Relaxed structures from a DFT study of COOH adsorbed on Ru(0001) precovered with 2.5 acac per nm²

They can include metastable forms and reference structures, such as a clean host or a free molecule. Learned potentials proposed many of the starting structures, and made any amorphous part.

A slab (C21H29O10Ru100), relaxed in rev-vdW-DF2 with the first 50 atoms held:
160
Lattice="13.5531 0 0 -6.7765 11.7373 0 0 0 25" pbc="T T F"
Ru 0 1.565 6
Ru 2.711 1.565 6
Ru 5.421 1.565 6
Ru 8.132 1.565 6
Ru 10.842 1.565 6
Ru -1.355 3.912 6
Ru 1.355 3.912 6
Ru 4.066 3.912 6
Ru 6.777 3.912 6
Ru 9.487 3.912 6
Ru -2.711 6.26 6
Ru 0 6.26 6
Ru 2.711 6.26 6
Ru 5.421 6.26 6
Ru 8.132 6.26 6
Ru -4.066 8.607 6
Ru -1.355 8.607 6
Ru 1.355 8.607 6
Ru 4.066 8.607 6
Ru 6.776 8.607 6
Ru -5.421 10.955 6
Ru -2.711 10.955 6
Ru 0 10.955 6
Ru 2.711 10.955 6
Ru 5.421 10.955 6
Ru 1.355 0.782 8.138
Ru 4.066 0.782 8.138
Ru 6.777 0.782 8.138
Ru 9.487 0.782 8.138
Ru 12.198 0.782 8.138
Ru 0 3.13 8.138
Ru 2.711 3.13 8.138
Ru 5.421 3.13 8.138
Ru 8.132 3.13 8.138
Ru 10.843 3.13 8.138
Ru -1.355 5.477 8.138
Ru 1.355 5.477 8.138
Ru 4.066 5.477 8.138
Ru 6.777 5.477 8.138
Ru 9.487 5.477 8.138
Ru -2.711 7.825 8.138
Ru 0 7.825 8.138
Ru 2.711 7.825 8.138
Ru 5.421 7.825 8.138
Ru 8.132 7.825 8.138
Ru -4.066 10.172 8.138
Ru -1.355 10.172 8.138
Ru 1.355 10.172 8.138
Ru 4.066 10.172 8.138
Ru 6.777 10.172 8.138
Ru -0.003 1.556 10.278
Ru 2.708 1.571 10.269
Ru 5.423 1.554 10.261
Ru 8.117 1.557 10.265
Ru 10.847 1.552 10.271
Ru -1.354 3.915 10.284
Ru 1.348 3.908 10.275
Ru 4.066 3.914 10.253
Ru 6.782 3.908 10.264
Ru 9.492 3.923 10.263
Ru -2.697 6.254 10.28
Ru -0.002 6.258 10.28
Ru 2.72 6.272 10.285
Ru 5.421 6.263 10.282
Ru 8.131 6.256 10.273
Ru -4.065 8.609 10.283
Ru -1.359 8.609 10.298
Ru 1.35 8.599 10.29
Ru 4.068 8.602 10.28
Ru 6.775 8.606 10.266
Ru -2.713 10.944 10.275
Ru -0.003 10.948 10.288
Ru 5.426 10.944 10.29
Ru -5.426 10.951 10.263
Ru 2.71 10.956 10.293
Ru 1.351 0.806 12.307
Ru 4.019 0.786 12.326
Ru 9.476 0.811 12.301
Ru 0.038 3.096 12.308
Ru 2.671 3.109 12.302
Ru 8.157 3.144 12.335
Ru 10.82 3.121 12.31
Ru 5.384 3.153 12.345
Ru 1.381 5.442 12.347
Ru 6.821 5.456 12.307
Ru 9.457 5.474 12.309
Ru 2.722 7.827 12.316
Ru 8.14 7.783 12.311
Ru 1.372 10.149 12.345
Ru -4.088 10.154 12.311
Ru 6.74 0.811 12.35
Ru 12.199 0.796 12.354
Ru -1.345 5.428 12.438
Ru 4.081 5.446 12.362
Ru -2.735 7.801 12.376
Ru 0 7.81 12.353
Ru 6.786 10.149 12.366
Ru -1.388 10.175 12.411
Ru 4.053 10.168 12.351
Ru 5.428 7.786 12.471
O 9.497 2.304 14.004
C 4.879 3.666 14.243
H 1.795 10.665 14.226
H 1.948 5.455 14.289
O 3.685 0.525 14.402
O 6.513 0.717 14.433
O 12.041 0.945 14.382
C -0.188 6.144 14.389
O -0.011 7.467 14.39
C 6.347 8.389 14.406
O 6.671 9.695 14.363
O 4.349 4.811 14.451
O -2.867 7.526 14.523
O 3.911 10.09 14.494
C -0.353 11.128 14.475
C -1.519 5.56 14.621
C 4.933 7.951 14.581
C -1.594 10.408 14.629
H 8.378 7.656 14.712
C -2.859 11.068 14.819
C 0.999 5.363 14.91
C 0.906 10.432 14.897
H 5.424 2.024 15.012
H -1.504 9.401 15.042
H 0.792 4.3 15.079
H -1.496 4.586 15.12
C -2.537 6.46 15.113
H 4.835 6.982 15.081
C 7.366 7.549 15.15
C 4.059 8.981 15.079
H 0.784 9.356 15.055
H 7.093 6.484 15.172
H -4.904 10.507 15.234
C 9.557 2.339 15.323
O 5.065 2.908 15.32
H 8.262 4.027 15.469
C 11.729 1.071 15.598
C -3.905 10.441 15.695
H 7.495 2.478 15.814
H 1.268 10.919 15.822
H 1.326 5.842 15.853
H -3.671 9.395 15.921
C 8.418 3.056 15.972
C 10.572 1.756 16.068
H 7.432 7.937 16.186
H 2.496 8.14 16.264
H 6.147 11.183 16.281
C 3.389 8.773 16.41
H 0.1 1.035 16.53
C -3.132 6.176 16.466
C 12.701 0.479 16.588
H 10.28 5.096 16.61
H 9.474 6.707 16.613
H -3.94 11.022 16.635
H 3.07 9.734 16.834
H 8.572 3.205 17.049
H 4.053 8.246 17.11
H 10.469 1.836 17.151
H -2.416 6.514 17.236
H 12.33 0.508 17.62

A slab (C21H29O10Ru100), relaxed in rev-vdW-DF2 with the first 50 atoms held:
160
Lattice="13.5531 0 0 -6.7765 11.7373 0 0 0 25" pbc="T T F"
Ru 0 1.565 6
Ru 2.711 1.565 6
Ru 5.421 1.565 6
Ru 8.132 1.565 6
Ru 10.842 1.565 6
Ru -1.355 3.912 6
Ru 1.355 3.912 6
Ru 4.066 3.912 6
Ru 6.777 3.912 6
Ru 9.487 3.912 6
Ru -2.711 6.26 6
Ru 0 6.26 6
Ru 2.711 6.26 6
Ru 5.421 6.26 6
Ru 8.132 6.26 6
Ru -4.066 8.607 6
Ru -1.355 8.607 6
Ru 1.355 8.607 6
Ru 4.066 8.607 6
Ru 6.776 8.607 6
Ru -5.421 10.955 6
Ru -2.711 10.955 6
Ru 0 10.955 6
Ru 2.711 10.955 6
Ru 5.421 10.955 6
Ru 1.355 0.782 8.138
Ru 4.066 0.782 8.138
Ru 6.777 0.782 8.138
Ru 9.487 0.782 8.138
Ru 12.198 0.782 8.138
Ru 0 3.13 8.138
Ru 2.711 3.13 8.138
Ru 5.421 3.13 8.138
Ru 8.132 3.13 8.138
Ru 10.843 3.13 8.138
Ru -1.355 5.477 8.138
Ru 1.355 5.477 8.138
Ru 4.066 5.477 8.138
Ru 6.777 5.477 8.138
Ru 9.487 5.477 8.138
Ru -2.711 7.825 8.138
Ru 0 7.825 8.138
Ru 2.711 7.825 8.138
Ru 5.421 7.825 8.138
Ru 8.132 7.825 8.138
Ru -4.066 10.172 8.138
Ru -1.355 10.172 8.138
Ru 1.355 10.172 8.138
Ru 4.066 10.172 8.138
Ru 6.777 10.172 8.138
Ru -0.003 1.556 10.278
Ru 2.708 1.571 10.269
Ru 5.423 1.554 10.261
Ru 8.117 1.556 10.265
Ru 10.847 1.552 10.271
Ru -1.355 3.914 10.284
Ru 1.347 3.908 10.275
Ru 4.066 3.914 10.253
Ru 6.782 3.907 10.264
Ru 9.492 3.923 10.264
Ru -2.697 6.254 10.28
Ru -0.002 6.258 10.281
Ru 2.72 6.272 10.285
Ru 5.421 6.262 10.281
Ru 8.131 6.255 10.273
Ru -4.065 8.608 10.283
Ru -1.359 8.609 10.298
Ru 1.35 8.599 10.29
Ru 4.068 8.602 10.28
Ru 6.775 8.606 10.267
Ru -2.713 10.944 10.275
Ru -0.003 10.948 10.288
Ru 5.426 10.944 10.29
Ru -5.426 10.951 10.263
Ru 2.71 10.956 10.293
Ru 1.351 0.806 12.307
Ru 4.019 0.786 12.326
Ru 9.476 0.811 12.302
Ru 0.037 3.096 12.308
Ru 2.671 3.109 12.302
Ru 8.157 3.143 12.335
Ru 10.82 3.12 12.31
Ru 5.384 3.152 12.344
Ru 1.381 5.442 12.347
Ru 6.821 5.455 12.307
Ru 9.457 5.473 12.309
Ru 2.722 7.826 12.315
Ru 8.14 7.783 12.312
Ru 1.371 10.149 12.345
Ru -4.088 10.153 12.311
Ru 6.739 0.811 12.35
Ru 12.198 0.795 12.354
Ru -1.345 5.428 12.435
Ru 4.081 5.446 12.362
Ru -2.735 7.801 12.376
Ru 0 7.81 12.353
Ru 6.785 10.149 12.364
Ru -1.388 10.175 12.411
Ru 4.052 10.166 12.352
Ru 5.428 7.785 12.468
O 9.497 2.301 14.004
C 4.877 3.665 14.243
H 1.791 10.666 14.227
H 1.954 5.456 14.284
O 3.679 0.524 14.4
O 6.507 0.717 14.432
O 12.041 0.938 14.384
C -0.183 6.144 14.389
O -0.008 7.467 14.392
C 6.351 8.397 14.404
O 6.665 9.704 14.363
O 4.348 4.81 14.451
O -2.864 7.52 14.525
O 3.903 10.074 14.497
C -0.358 11.128 14.474
C -1.511 5.556 14.621
C 4.945 7.944 14.583
C -1.598 10.408 14.629
H 8.392 7.675 14.69
C -2.864 11.067 14.818
C 1.006 5.363 14.907
C 0.901 10.433 14.896
H 5.42 2.023 15.012
H -1.508 9.401 15.042
H 0.799 4.3 15.076
H -1.486 4.58 15.116
C -2.536 6.45 15.11
H 4.856 6.973 15.078
C 7.383 7.562 15.137
C 4.05 8.96 15.073
H 0.778 9.357 15.053
H 7.117 6.496 15.164
H -4.909 10.509 15.238
C 9.553 2.331 15.323
O 5.062 2.906 15.32
H 8.254 4.014 15.473
C 11.726 1.062 15.599
C -3.909 10.44 15.696
H 7.492 2.462 15.813
H 1.336 5.841 15.849
H 1.262 10.919 15.823
H -3.675 9.392 15.918
C 8.412 3.043 15.973
C 10.567 1.746 16.069
H 7.458 7.954 16.172
H 2.451 8.112 16.2
H 6.144 11.174 16.28
C 3.35 8.727 16.384
H 0.094 1.026 16.538
C -3.144 6.153 16.454
C 12.696 0.469 16.59
H 10.309 5.071 16.608
H 9.44 6.648 16.58
H -3.939 11.018 16.637
H 3.033 9.681 16.825
H 8.565 3.19 17.05
H 3.989 8.173 17.084
H 10.462 1.822 17.152
H -2.456 6.53 17.232
H 12.321 0.493 17.621

A slab (C21H29O10Ru100), relaxed in rev-vdW-DF2 with the first 50 atoms held:
160
Lattice="13.5531 0 0 -6.7765 11.7373 0 0 0 25" pbc="T T F"
Ru 0 1.565 6
Ru 2.711 1.565 6
Ru 5.421 1.565 6
Ru 8.132 1.565 6
Ru 10.842 1.565 6
Ru -1.355 3.912 6
Ru 1.355 3.912 6
Ru 4.066 3.912 6
Ru 6.777 3.912 6
Ru 9.487 3.912 6
Ru -2.711 6.26 6
Ru 0 6.26 6
Ru 2.711 6.26 6
Ru 5.421 6.26 6
Ru 8.132 6.26 6
Ru -4.066 8.607 6
Ru -1.355 8.607 6
Ru 1.355 8.607 6
Ru 4.066 8.607 6
Ru 6.776 8.607 6
Ru -5.421 10.955 6
Ru -2.711 10.955 6
Ru 0 10.955 6
Ru 2.711 10.955 6
Ru 5.421 10.955 6
Ru 1.355 0.782 8.138
Ru 4.066 0.782 8.138
Ru 6.777 0.782 8.138
Ru 9.487 0.782 8.138
Ru 12.198 0.782 8.138
Ru 0 3.13 8.138
Ru 2.711 3.13 8.138
Ru 5.421 3.13 8.138
Ru 8.132 3.13 8.138
Ru 10.843 3.13 8.138
Ru -1.355 5.477 8.138
Ru 1.355 5.477 8.138
Ru 4.066 5.477 8.138
Ru 6.777 5.477 8.138
Ru 9.487 5.477 8.138
Ru -2.711 7.825 8.138
Ru 0 7.825 8.138
Ru 2.711 7.825 8.138
Ru 5.421 7.825 8.138
Ru 8.132 7.825 8.138
Ru -4.066 10.172 8.138
Ru -1.355 10.172 8.138
Ru 1.355 10.172 8.138
Ru 4.066 10.172 8.138
Ru 6.777 10.172 8.138
Ru -0.001 1.56 10.279
Ru 2.71 1.571 10.272
Ru 5.42 1.553 10.26
Ru 8.117 1.557 10.267
Ru 10.852 1.552 10.271
Ru -1.357 3.92 10.287
Ru 1.351 3.912 10.277
Ru 4.066 3.914 10.26
Ru 6.783 3.911 10.262
Ru 9.492 3.914 10.262
Ru -2.704 6.242 10.268
Ru -0.009 6.249 10.277
Ru 2.718 6.27 10.275
Ru 5.417 6.26 10.284
Ru 8.124 6.254 10.271
Ru -4.061 8.609 10.281
Ru -1.356 8.607 10.285
Ru 1.355 8.606 10.281
Ru 4.074 8.605 10.28
Ru 6.777 8.607 10.272
Ru -2.711 10.948 10.272
Ru -0.003 10.947 10.285
Ru 5.427 10.945 10.292
Ru -5.426 10.954 10.265
Ru 2.716 10.958 10.294
Ru 1.351 0.813 12.311
Ru 4.019 0.782 12.329
Ru 6.734 0.81 12.342
Ru 9.482 0.821 12.302
Ru 0.038 3.127 12.319
Ru 2.665 3.13 12.315
Ru 8.145 3.121 12.323
Ru 10.839 3.117 12.309
Ru 5.385 3.152 12.346
Ru 1.372 5.444 12.309
Ru 6.791 5.456 12.299
Ru -2.728 7.792 12.331
Ru 0.035 7.811 12.332
Ru 2.719 7.808 12.306
Ru 8.151 7.804 12.318
Ru -4.072 10.146 12.308
Ru 1.377 10.159 12.342
Ru 12.202 0.798 12.358
Ru 4.063 5.448 12.379
Ru 9.464 5.471 12.373
Ru -1.385 10.162 12.416
Ru 4.058 10.164 12.358
Ru 6.791 10.152 12.365
Ru -1.308 5.474 12.493
Ru 5.427 7.785 12.456
O 9.491 2.274 14.018
C 4.865 3.661 14.246
H -2.365 7.44 14.237
H 1.793 10.691 14.205
O 3.618 0.437 14.389
O 6.46 0.702 14.41
O 12.101 0.907 14.392
C -1.947 6.366 14.352
O 0.152 7.491 14.369
C 6.403 8.416 14.409
O 6.685 9.726 14.373
O 4.348 4.809 14.456
O 9.503 5.343 14.484
H 8.471 7.699 14.529
O 3.891 10.008 14.501
C -0.373 11.108 14.453
C -0.516 6.347 14.557
C 5.028 7.924 14.604
C -1.599 10.372 14.639
C -2.877 11.003 14.838
C 0.904 10.445 14.875
H 5.388 2.009 15.005
C 7.488 7.574 15.046
H 0.803 9.369 15.041
H 1.237 5.213 15.078
C -2.943 5.576 15.055
H 7.24 6.505 15.076
H 4.96 6.939 15.075
C 4.056 8.883 15.057
H -1.473 9.382 15.085
C 9.495 2.145 15.333
O 5.023 2.887 15.316
H -4.893 10.384 15.308
H -0.285 4.358 15.429
C 0.2 5.342 15.429
C 11.721 0.944 15.595
H 8.033 3.679 15.587
C -3.885 10.369 15.754
H 1.263 10.944 15.796
H 7.451 2.032 15.865
C 8.301 2.71 16.032
H 2.394 7.94 15.994
H -3.61 9.338 16.015
C 10.506 1.523 16.055
H 7.655 7.947 16.075
C 3.26 8.56 16.291
H 6.163 11.074 16.274
H -2.347 4.128 16.528
C -2.778 5.143 16.482
H 0.25 5.73 16.465
C 12.684 0.358 16.597
H 0.068 0.939 16.574
H -3.922 10.971 16.679
H 2.885 9.479 16.759
H 9.787 5.102 16.96
H -2.115 5.82 17.035
H 3.853 7.975 17.007
H 10.351 1.492 17.134
H 8.467 2.818 17.111
H 12.286 0.354 17.62
